DFT results

| Crystal | Space group | Case | measured | Functional | Result |
|---|---|---|---|---|---|
| TaW2MoP4 | P3m1 | - | - | AM05 | density of states within about 0.4 eV of the Fermi level 0.411 states/eV per atom |
| ZnMnAsO | #129 | Vac_As⁰ defect, simulation box of 32 atoms | - | HSE | density of states within about 0.4 eV of the Fermi level 0.147 states/eV per atom; spin polarisation near the Fermi level 39.71 %; largest spin moment on one atom 4.302 μB |
| BaRhB | #129 | - | - | SOGGA11 | density of states within about 0.4 eV of the Fermi level 0.601 states/eV per atom |
| indium monophosphide(100) surface | #136 | 10.8 Å slab | bulk InP (zincblende, F-43m): band gap = 1.29 eV (300 K) | r²SCAN | computed band gap 1.49 eV |